At the r²SCAN+rVV10//rev-vdW-DF2 level, NH3 adsorbed on the (0001) face of ruthenium after preadsorption of 1.9 C5H4CH3 groups per nm² (supercell area of 1.59 nm²) (remark: the same calculation in rev-vdW-DF2 missed its lab check on clean surfaces; the clean surface's cell may differ in width) shows an adsorption energy penalty vs. the clean surface (positive = weaker binding) of 0.38 eV.